Cr₂NiS₄ (Fd-3m, No. 227) / r²SCAN (remark: doubtful) / density of states within about 0.4 eV of the Fermi energy 0.431 states/eV per atom / spin polarization P close to the Fermi level 77.39 % / maximum spin magnetic moment on a single atom 2.830 μ_B [expt.: Cr2NiS4 (monoclinic, C2/m): ordered moment 2 μB (for Cr, neutron diffraction)]
Al₂ClN (P3m1, No. 156) / r²SCAN (remark: doubtful) / density of states within about 0.4 eV of the Fermi energy 0.091 states/eV per atom
MoSe₈VW₂ (P-6m2, No. 187) / LDA / density of states within about 0.4 eV of the Fermi energy 0.224 states/eV per atom / spin polarization P close to the Fermi level -8.78 % / maximum spin magnetic moment on a single atom 0.452 μ_B
NbPt₃S₆Se₂ (P2/m, No. 10), -3% biaxial strain in the (100) plane, other dimensions held / optB88-vdW (remark: doubtful) / density of states within about 0.4 eV of the Fermi energy 0.340 states/eV per atom / energy difference ΔE with respect to the unstrained lattice 20.52 meV/atom
TaNbW2S8 (Pmm2), +1.5% biaxial strain in the (010) plane / PBE+D3(BJ) / density of states within about 0.4 eV of the Fermi energy 0.407 states/eV per atom / energy difference ΔE with respect to the unstrained lattice 6.388 meV/atom / ⟨σ_∥⟩ (tension positive) 3.909 GPa
Ti2S2SeTe (P3m1) / PBE / density of states within about 0.4 eV of the Fermi energy 0.606 states/eV per atom
GeMo₂Si₇W₂ (P4mm, No. 99), +2.4% biaxial strain in the (001) plane / PBEsol / density of states within about 0.4 eV of the Fermi energy 0.124 states/eV per atom
Pd2NCl (P42) / optB88-vdW / density of states within about 0.4 eV of the Fermi energy 0.549 states/eV per atom
N₃NbTi₂ (Pmmm, No. 47), +1.5% shear strain between [001] and [010] / vdW-DF / density of states within about 0.4 eV of the Fermi energy 0.452 states/eV per atom
Cr₆PSb₅ (R32, No. 155), on the lattice of Cr6PAs5 / PBE / density of states within about 0.4 eV of the Fermi energy 0.717 states/eV per atom / spin polarization P close to the Fermi level 8.58 % / maximum spin magnetic moment on a single atom 1.782 μ_B
N₆Nb₅Zr (R32, No. 155), +1.5% biaxial strain in the (10-10) plane / optB88-vdW (remark: doubtful: the average over energy may be far from the value at the Fermi level itself, and can even change the other way) / density of states within about 0.4 eV of the Fermi energy 0.292 states/eV per atom
InS (Fm-3m) / PBE / density of states within about 0.4 eV of the Fermi energy 0.438 states/eV per atom
AsBaGeNi₂ (Cm, No. 8) / WC / density of states within about 0.4 eV of the Fermi energy 0.602 states/eV per atom
MoS₈VW₂ (Pmm2, No. 25) / vdW-DF-cx / density of states within about 0.4 eV of the Fermi energy 0.237 states/eV per atom
CMoSZr (P-6m2, No. 187), P-6m2 order with 100% unlike pairs / r²SCAN / density of states within about 0.4 eV of the Fermi energy 0.468 states/eV per atom
Pt2Ni6GeSi7 (Pm), -1% biaxial strain in the (001) plane / r²SCAN / density of states within about 0.4 eV of the Fermi energy 0.289 states/eV per atom / energy difference ΔE with respect to the unstrained lattice 2.548 meV/atom / ⟨σ_∥⟩ (tension positive) -3.090 GPa
Tl2Ga2Se3Te (P3m1) / MS2 / density of states within about 0.4 eV of the Fermi energy 0.087 states/eV per atom
NaO₄W₂ (Fd-3m, No. 227) / PBEsol (remark: doubtful: the cells may be in different spin or electronic states, so their differences needn't come from the stated change) / density of states within about 0.4 eV of the Fermi energy 0.679 states/eV per atom
NbMo3S4Se4 (P3m1), +4.5% biaxial strain in the (0001) plane / PBE+D3(BJ) / density of states within about 0.4 eV of the Fermi energy 0.252 states/eV per atom / energy difference ΔE with respect to the unstrained lattice 50.65 meV/atom / ⟨σ_∥⟩ (tension positive) 9.135 GPa
MoSe₂Te₆W₃ (Pm, No. 6), -0.5% biaxial strain in the (001) plane / rVV10 / density of states within about 0.4 eV of the Fermi energy 0.288 states/eV per atom
Ge₃Si₅Ti₂Zr₂ (C2, No. 5) / SCAN / density of states within about 0.4 eV of the Fermi energy 0.334 states/eV per atom
CGe₃Nb₂Si₂ (Cmm2, No. 35) / LDA / density of states within about 0.4 eV of the Fermi energy 0.416 states/eV per atom
Ge₂NbTi (Pmmm, No. 47) / AM05 / density of states within about 0.4 eV of the Fermi energy 0.579 states/eV per atom
Ge₃Pt₈Si₅ (Pm, No. 6) / PBE / density of states within about 0.4 eV of the Fermi energy 0.251 states/eV per atom